First-principles data

Compound; Space group; System; Functional; Result
TbSe2; P21/c; (100) surface; RPBE; RPBE adsorption energy of C 5.16 eV
Y2Zr2N3; Cm; -; DFT-r2SCAN; B0 160 GPa